[HSE06] interstitial O near the interface of SiO2 on the polar faces of 4H-SiC, 7.2 Å into the 4H-SiC from interface 1, the Si face, (0001), of 4H-SiC against SiO2, bonded to 1 C + 2 Si at charge +2, bonded to 4 Si at charge -2 (remark: one site in one model; one charge is only metastable; this method missed its lab check): Fermi level above the 4H-SiC VBM at which charge states 0 and -1 have equal formation energy = 4.14 eV, 0/-1 transition level below the CBM of 4H-SiC = -1.00 eV, 0/-1 CTL referenced to the VBM of amorphous SiO2 = 6.20 eV, trap level (0/-1) below E_C of a-SiO2 = 1.27 eV